{"formula": "Ga4AlSb5", "sg": "I-4m2", "case": "(100) surface, 4.3 Å film", "experiment": "Al0.2Ga0.8Sb (alloy, F-43m): band gap 0.94 eV (300 K, cast ingot, p-type 8.6e17 to 2.8e18 cm-3, optical)", "xc": "DFT-HSE06", "calculated minimum direct band gap [eV]": 1.521}
{"formula": "NbW3S5Te3", "sg": "P3m1", "xc": "r²SCAN+rVV10", "unit-cell edge length a [angstrom]": 3.339, "lattice parameter c [angstrom]": 26.07}
{"formula": "MnSn4Te5", "sg": "I4", "xc": "DFT-HSE06", "net spin moment [μ_B/atom]": 0.50}
{"formula": "Ba3Ag2Sn2", "case": "(001) film, thickness: approx. 8 Å, indexing: ordered cell", "xc": "DFT-r2SCAN", "calculated energy gap [eV]": 0.00}
{"formula": "Ca2HfIr3", "sg": "P63/mmc", "case": "point defect V_Hf^×, 36 atoms/cell", "xc": "DFT-r2SCAN", "D(E) averaged from about 0.4 eV below to about 0.4 eV above EF [states/eV per atom]": 0.613}
{"formula": "CsBi2F7", "sg": "Cmmm", "case": "(100) surface, 3.6 Å film", "xc": "DFT-HSE06", "average nearest-neighbor distance [angstrom]": 2.271, "vertical distance between the film's topmost and bottommost nuclei [angstrom]": 2.828, "closest atom–atom distance [angstrom]": 2.062}
{"formula": "CoAg2Al2", "sg": "R3m", "xc": "EAM (force field)", "remark": "without LO-TO splitting", "top zone-centre optical mode [cm^-1]": 277}
{"formula": "Mg2PdBi", "sg": "P4/mmm", "case": "(110) surface, 4.6 Å film", "xc": "PET-OMat-S (machine-learned potential)", "surface energy σ [J m-2]": 0.63}
{"formula": "BaSr4Ca8", "sg": "C2/m", "case": "(110) face, 5.2 Å slab", "xc": "optB88-vdW", "D(E) averaged from about 0.2 eV below to about 0.2 eV above EF [states/eV per atom]": 1.358}
{"formula": "Sn2SiGe3", "sg": "I-4m2", "case": "(100) face, H-terminated 4.2 Å slab", "xc": "DFT-PBEsol", "surface energy referenced to the bulk and molecular H2 [J m-2]": 0.327}
{"formula": "KCaSbI6", "sg": "P312", "case": "(11-20) face, 15.7 Å slab", "xc": "DFT-PBEsol", "IP [eV]": 6.21}
{"formula": "TaSn2", "sg": "P6422", "case": "(0001) face, 14.8 Å slab", "xc": "DFT-HSE06", "remark": "doubtful: it includes the strain energy of another functional's geometry", "surface energy σ [J m-2]": 1.40}
{"formula": "Sc2HfZn6", "sg": "P6/mmm", "xc": "HISS", "D(E) averaged from about 0.2 eV below to about 0.2 eV above EF [states/eV per atom]": 0.539}
{"formula": "AuAgCuIn", "sg": "P3m1", "case": "point defect Cu_Ag^×, 36-atom supercell, referenced to the pure elements", "xc": "DFT-r2SCAN", "remark": "doubtful: the cells may differ in a second way, such as a distortion that only some of them made, so their differences needn't come from the stated change", "E_form [eV]": 0.27}
{"formula": "cubic MgO2", "case": "point defect Bi_Mg, site fraction 1/16", "xc": "DFT-r2SCAN", "cell spin magnetic moment [μB]": 1, "largest on-site spin moment [μB]": 0.457}
{"formula": "EuNiGe3", "sg": "I4mm", "case": "(100) surface, 8.6 Å film", "xc": "DFT-PBEsol", "net spin moment [μ_B/atom]": 1.34}